Calculated properties

FeGeS2 (P-4, No. 81) / r2SCAN+rVV10 (remark: the magnetic order is undecided) / highest magnetic moment on any atom: 3.12 μB / magnetisation μ0M: 0.00 T / abs(P(EF)): 0.00 % / E(lowest non-FM order) − E(FM): -179 meV per magnetic atom
magnesium iron indium nitride (Mg3FeInN4) (P2/m, No. 10) / DFT (r2SCAN) / highest magnetic moment on any atom: 3.24 μB / magnetisation μ0M: 0.00 T
barium niobium cobalt arsenide (BaNb2Co2As4) (Pmna, No. 53) / DFT (r2SCAN) (remark: the magnetic order is undecided) / highest magnetic moment on any atom: 1.18 μB / magnetisation μ0M: 0.00 T / abs(P(EF)): 0.00 % / E(lowest non-FM order) − E(FM): -2 meV per magnetic atom
Cu3Ge2Os2O12 (Pn-3, No. 201) / r2SCAN+U / highest magnetic moment on any atom: 1.29 μB / magnetisation μ0M: 0.18 T / E(lowest non-FM order) − E(FM): -130 meV per magnetic atom